{"formula": "amorphous HfO₂ surface with an OH density of 6.7 nm⁻²", "case": "reaction C4H12NOSi* + H* → C4H13NOSi at a full inhibitor layer of bis(dimethylamino)dimethylsilane (bound by SiMe2(NMe2)2 + H* → SiC4H12N* + C2H7N; 1.7 per nm²), cell footprint 1.19 nm²", "xc": "ωB97M-V//r2SCAN+rVV10", "remark": "r2SCAN+rVV10 missed its lab check on layers' densities and losses; one patch of a glass that a learned potential made", "activation barrier [eV]": 0.95, "reaction energy (to the adsorbed products) [eV]": 0.86, "reaction energy (to the separated products) [eV]": 2.68, "desorption energy of the gaseous product [eV]": 1.82}
{"formula": "amorphous SiO₂ surface with an OH density of 4.1 nm⁻²", "case": "MoO2Cl2 adsorbed on a full inhibitor layer of butyltrihydroxysilane (bound by Si(nBu)(OH)3 + H* → SiC4H11O2* + H2O; 2.8 per nm²), less one molecule per cell,, 1.45 nm² slab cell, gas phase at 10 Pa", "xc": "transition-state theory on HSE06-D3(BJ)//r2SCAN+rVV10", "remark": "not checked against measurements; one patch of a glass that a learned potential made; the slab has a lower form; with estimated vibrations", "log10 of the equilibrium fractional coverage by the intact molecule, ignoring reactions (400 °C)": -6.5}
{"formula": "gas-phase dissociation CH2FCN⁻ (much stretched) → CH2F⁻ + CN", "case": "parent molecule: fluoroacetonitrile", "xc": "ωB97M-V//ωB97X-D3(BJ)", "remark": "not checked against measurements", "dissociation energy at 0 K [eV]": 5.02}
{"formula": "antiparallel bilayer of HfS2 on GaS sliding from AbbA BaC to AbbA CbA stacking", "case": "stacking sequence read from the bottom up, capital letters denote anions, lattice-matched by strain", "xc": "optB86b-vdW", "remark": "not checked against measurements", "lattice constant [Å]": 3.602, "change in the electrostatic potential step (vacuum above minus below) [mV]": -20.9, "switchable 2D polarization (half the magnitude of the change in the vertical dipole per area) [pC/m]": 0.093}
{"formula": "reaction Mo(N(CH3)2)4* + O* → Mo(CH3NCH2)(N(CH3)2)3* + OH* on Mo(110) precovered with 4.6 O per nm²", "case": "1.75 nm² of surface per periodic cell", "xc": "r2SCAN+rVV10//rev-vdW-DF2", "remark": "the same calculation in rev-vdW-DF2 missed its lab check on clean surfaces' barriers; the clean surface's cell may differ in width", "energy of the transition state less that on the clean surface, both relative to the gas [eV]": 0.58}
{"formula": "4H-SiC (space group P6₃mc) in which P replaces 6.25% of the Si atoms (3.0×10²¹ cm⁻³)", "case": "neutral dopants periodically arranged on quasi-cubic sites (4 C neighbors, symmetry 3m), undoped lattice constants from r2SCAN, SOC omitted", "xc": "TASK on r2SCAN geometries", "remark": "the same calculation in HSE06 missed its lab check; another form is close in energy, and other methods may prefer it", "optical effective mass along c (undoped host with as many electrons in rigid bands) [m_e]": 1.26, "optical effective mass perpendicular to c (undoped host with as many electrons in rigid bands) [m_e]": 0.376}
{"formula": "4H-SiC(0001), with one OH on each top Si atom", "case": "N atom (in C8H25HfN4; bonded to H, 2 C and Hf; donating 2 H bonds to O) of reacted Hf(NMe2)4 (turned into C8H25HfN4 (with H from the slab, on O)), coverage 1.02 per nm²", "xc": "r2SCAN+rVV10", "remark": "an idealized termination; other products may be lower", "bond length N-H [Å]": 1.02, "shortest bond length N-C [Å]": 1.47, "longest bond length N-C [Å]": 1.48, "bond length N-Hf [Å]": 2.28, "shortest hydrogen-bond length from H to its acceptor (donated to O) [Å]": 2.04, "height above the adsorbate-free surface's top heavy atom [Å]": 2.2}
{"formula": "Ta on Al(110) in pseudomorphic registry", "xc": "RPBE", "remark": "the same calculation in r2SCAN+rVV10 missed its lab check on wetting", "energy per atom to add monolayer 1 from the unstrained bulk metal (negative if it wets) [eV]": 1.11, "energy per atom to add monolayer 2 from the unstrained bulk metal [eV]": -0.06, "energy per atom to add monolayer 3 from the unstrained bulk metal [eV]": 0.23, "change in surface energy from the first monolayer, against the bulk metal [J/m²]": 1.53, "binding energy per atom of the first monolayer against free atoms (positive if bound) [eV]": 6.36, "energy per atom to bury the first monolayer under the substrate's top layer [eV]": -1.45}
{"formula": "H:Si(001)-2×1", "case": "band of the Si-H stretch of SiH2 bonded to two Si (4 modes per cell) at the reacting site before the step H* + H* → H2(g) (with both atoms from the first of two neighbouring top atoms that aren't dimerised (SiH-H and SiH-H); each site atom also has an outer H), cell covering 2.4 square nanometres", "xc": "rev-vdW-DF2", "harmonic wavenumber (intensity-weighted mean) [cm-1]": 2102}
{"formula": "bare W(110)", "case": "reaction CHO2* → CHO* + O* at a full inhibitor layer of HCOOH (bound by HCOOH → CHO2* + ½ H2; 7.4 per nm²), 1.48 nm² cell", "xc": "transition-state theory on rev-vdW-DF2//r2SCAN+rVV10", "remark": "r2SCAN+rVV10 missed its lab check on layers' densities and losses; a higher saddle may lie on the way; with estimated vibrations", "log10 of the rate constant of the forward reaction in s⁻¹ (250 °C)": -2.2}
{"formula": "the reaction Ti(NH2)Br3* + H* → Ti(NH2)Br2* + HBr* on N/Ti-terminated TiN(100)", "xc": "optB88-vdW//rev-vdW-DF2", "remark": "the same calculation in rev-vdW-DF2 missed its lab check; freeing the products takes more than this barrier; only an estimate, as no saddle converged; a reactant or product has no intact minimum", "activation barrier from the separately adsorbed reactants [eV]": 2.18}
{"formula": "Ru(PF₃) on the (0001) surface of ruthenium precovered with 9.8 oxygen atoms per nm²", "case": "1.02 nm² of surface per periodic cell", "xc": "rev-vdW-DF2", "shortest bond from adsorbate Ru to surface Ru [Å]": 2.40, "Ru-P bond length within the adsorbate [Å]": 2.21, "F-P bond length within the adsorbate [Å]": 1.57}
{"formula": "MoSi₂(101̄1) surface reaction SiH₂I* → SiH₂* + I* (hexagonal crystal structure, Si-terminated slab)", "xc": "harmonic transition-state theory on RPBE//rev-vdW-DF2", "remark": "the surface itself rearranges", "log10 of the forward rate constant in s⁻¹ (200 °C)": 11.5, "log10 of the forward rate constant in s⁻¹ (300 °C)": 11.7, "log10 of the forward rate constant in s⁻¹ (400 °C)": 11.8, "log10 of the backward rate constant in s⁻¹ (300 °C, per site at unit coverages)": 7.6}
{"formula": "amorphous mixed oxide of indium, gallium and zinc in the atomic proportions 4:2:3", "case": "O atom (neighbours Ga at 1.87 Å (which has 4 O), In at 2.13 Å (4 O), In at 2.16 Å (5 O); 2.76 Å from the defect) at an O vacancy (charge 0; the missing O was bonded to 1 In, 1 Ga and 2 Zn; nearest metals Ga at 1.7 Å, Zn at 1.9 Å, Zn at 2.0 Å, In at 2.9 Å and Ga at 3.2 Å)", "xc": "LAK on r2SCAN geometries", "remark": "such values missed their lab check; a learned potential made the glass; the sign means little, as η is near 1", "quadrupole coupling C_Q of ¹⁷O [MHz]": -4.29, "field-gradient asymmetry η": 0.96}
{"formula": "Al(N(CH3)2)Cp adsorbed on Al-terminated γ-TiAl(110)", "xc": "optB88-vdW//rev-vdW-DF2", "remark": "the same calculation in rev-vdW-DF2 missed its lab check", "formation energy (against Al(s), CH4(g), NH3(g) and H2(g)) [eV]": 5.13}
{"formula": "an O vacancy in amorphous In-Ga-Zn oxide (In:Ga:Zn = 1:3:6)", "case": "154-atom sample no. 4", "xc": "DD-PBE0 + transition-state theory with r2SCAN prefactors", "remark": "a learned potential made the glass; not checked against measurements; corrected for the glass's own relaxation", "activation energy of the defect's diffusivity (charge +2, 100 to 400 °C) [eV]": 1.20, "log10 of the diffusivity's Arrhenius prefactor in cm²/s (charge +2, 100 to 400 °C)": -1.0}